1. Ga2Al2NSb3 in P3m1: HSE06 hybrid DFT (remark: doubtful: it includes the strain energy of another functional's geometry) formation energy from the elements 0.0 eV atom⁻¹
2. Nb-Ru-Al-Ni compound Nb3Ru6AlNi2 in Immm: DFT (PBEsol) formation energy from the elements -0.2 eV atom⁻¹
3. W-Ir compound WIr5 in Amm2: PET-MAD-S 1.6 (machine-learned potential) formation energy from the elements -0.1 eV atom⁻¹
4. Ba-Pt-Sn-Bi compound Ba2Pt4Sn3Bi in P-4m2: HSE06 hybrid DFT formation energy from the elements -0.9 eV atom⁻¹